Calculated properties

DFT (PBEsol) gives rhombohedral V2CSi (R-3m) (under biaxial strain of +1.5% in the (0001) plane) (remark: doubtful: the average over energy may be far from the value at the Fermi level itself, and can even change the other way) a density of states within about 0.2 eV of the Fermi energy of 1.006 states/eV per atom.
DFT (PBEsol) predicts that GeSi2C2Sn (Cm) (-3% uniaxial strain along [001]) has a cell volume per atom of 15 Å3/atom.